DFT results

[r²SCAN] RbTaSCl4 (C2), biaxially strained by +2% in the (010) plane: energy relative to the unstrained structure = 1.398 meV/atom, avg. in-plane stress (+ = tension) = 0.374 GPa
[sX-LDA] Rb2PdH2 (I4/mmm): calculated Eg = 1.68 eV
[r²SCAN+D3(BJ)-ATM] KMgSbCl6 (P312) (remark: without LO-TO splitting): highest optical phonon frequency at Γ = 293 cm^-1
[MACE-MPA-0 (machine-learned potential)] ordered CuSn0.5Ge0.5P2 (I-4): frequency of the lowest Γ-point optical mode (negative values denote imaginary frequencies) = 80.87 cm^-1